Computed values

[DFT (PBEsol)] Ti3AlB4 in P-6m2: electrical resistivity at 300 K = 15.3 uOhm cm